When amorphous Ge34Ga20Te30Se16 is calculated with r²SCAN+rVV10 (remark: a learned potential made the glass; this method failed its lab check; its conductivities tend to be low), the thermal conductivity (Allen-Feldman, 600 K) is 0.190 W/m-K.